We ran DFT (r2SCAN) on YNbRu₂ in P4/mmm and found that its magnetization M is 0.0 μB/atom.